TiSi2 in Cmcm (0.2 at.% Ti-rich) was studied in r2SCAN + dilute-defect thermodynamics (remark: this method missed its lab check on diffusion in compounds; a lower path may exist), where its effective activation energy at 300 °C of diffusion by the Ti vacancy, formation plus migration (along a) equals 6.80 eV, its effective activation energy at 300 °C of diffusion by the divacancy, formation plus migration (along a) equals 5.02 eV and its effective activation energy at 300 °C of diffusion by the Ti interstitial, formation plus migration (along a) equals 5.54 eV.

Al2Ti in Cmmm (0.2 at.% excess Ti, with the a axis shorter than b) was studied in PBEsol + dilute-defect thermodynamics (remark: the same calculation in r2SCAN missed its lab check on diffusion in compounds; a lower path may exist), where its effective activation energy at 300 °C of diffusion by the Ti vacancy, formation plus migration (along c) equals 5.31 eV and its effective activation energy at 300 °C of diffusion by the divacancy, formation plus migration (along c) equals 5.09 eV.

Within PBEsol + dilute-defect thermodynamics, Ti5Si3 in P63/mcm (0.2 at.% Ti-rich) (remark: the same calculation in r2SCAN missed its lab check on diffusion in compounds) is found to have an effective activation energy at 300 °C of diffusion by the Ti vacancy, formation plus migration (in the basal plane) of 6.44 eV and an effective activation energy at 300 °C of diffusion by the divacancy, formation plus migration (in the basal plane) of 5.93 eV.